First-principles data

scheelite-type yttrium vanadate [I4$_{1}$/a, No. 88] | HSE06 | calculated E$_{g}$ (direct) 4.40 eV; vs experimental value: YVO4 (I41/amd): band gap = 3.8 eV
Ag2Al2TeSe3 [C2] | HSE06 | calculated E$_{g}$ (direct) 2.17 eV | mass density 5.02 g cm⁻³ | formation energy ΔE$_{cp}$ relative to the most competing phases 10 meV/atom